First-principles data

[ωB97X-D3(BJ)] insertion SiH2I2(g) + SiCl2(g) → SiH2ISiCl2I(g): Si–I interatomic distance for the bond that reacts in the first reactant = 2.41 angstrom, BO_Mayer(Si–I) of the reacting bond in reactant 1 = 1.18, first reactant's Hirshfeld charge on silicon = 0.24 e